First-principles data

Li2InSb (Fm-3m)
functional: r²SCAN
density: 4.95 g/cm³
cohesive energy: 2.47 eV/atom
states at Fermi level: 0.016 per eV per atom